Computed values

Task: estimate the r²SCAN+rVV10 result for the reaction HfCp2Cl2 → Hf(C5H5)2Cl* + Cl* (HfCp2Cl2 = dichlorobis(cyclopentadienyl)hafnium) at a full inhibitor layer of (dimethylamino)trimethylsilane (bound by SiMe3(NMe2) → SiC5H14N* + ½ H2; 1.9 per nm²) on clean Ru(0001) (1.57 nm² cell) (remark: not checked against measurements; a product has no bond to the surface, and might desorb; other bonds change too; the inhibitors move aside, over an unknown barrier).
Answer: E(adsorbed products) − E(separated reactants) -0.25 eV

Task: estimate the RPBE//r²SCAN+rVV10 result for the etch step *MoI2 + *I → MoI3(g) (the Mo is an adatom, and takes I from the terrace) on Mo(110) whose terrace holds 3.6 I atoms per nm² (1.12 nm² cell) (remark: not checked against measurements; another form of the site takes a further ligand with no barrier; the open-shell product is less sure).
Answer: energy of reaction with the products at infinite separation 4.27 eV

Task: estimate the RPBE//r²SCAN+rVV10 result for the reaction O-SiH(NMe2)2* + OH → O-Si(NMe2)2(OH)* + H (ligand's substitution by a radical; following O-H* + SiH(NMe2)3 → O-SiH(NMe2)2* + HNMe2; the grafted Si is bonded to one O of the surface) on α-cristobalite SiO2(101) with single silanols (one OH per surface Si) at 4.9 per nm² (1.63 nm² cell) (remark: not checked against measurements).
Answer: reaction energy from separated reactants to separated products -1.26 eV, energy of the separated products relative to the separated reactants, at the best site found -1.58 eV, energy of reaction from isolated reactants to adsorbed products, before any product desorbs -1.21 eV and E_des of the gaseous product -0.05 eV